{"formula": "Ir₂Cu", "sg": "I4/mcm", "case": "(101) face, 8.8 Å thin film", "xc": "DFT (PBEsol)", "avg. NN distance rNN [Å]": 2.472, "film thickness measured between the outermost atomic centers [Å]": 8.325, "shortest interatomic distance [Å]": 2.397}
{"formula": "Mg3ZnO4", "sg": "P4/mmm", "case": "(110) surface, 4.2 Å film", "xc": "DFT (PBEsol)", "avg. NN distance rNN [Å]": 2.100, "film thickness measured between the outermost atomic centers [Å]": 2.258, "shortest interatomic distance [Å]": 2.095}
{"formula": "Nb2W3", "sg": "Fmmm", "case": "(010) surface, 6.8 Å film", "xc": "DFT (PBEsol)", "avg. NN distance rNN [Å]": 2.722, "film thickness measured between the outermost atomic centers [Å]": 4.604, "shortest interatomic distance [Å]": 2.684}
{"formula": "Ni₂TlS₂", "sg": "I4/mmm", "case": "(101) face, 3.6 Å thin film", "xc": "DFT (r2SCAN)", "avg. NN distance rNN [Å]": 2.324, "film thickness measured between the outermost atomic centers [Å]": 2.443, "shortest interatomic distance [Å]": 2.090}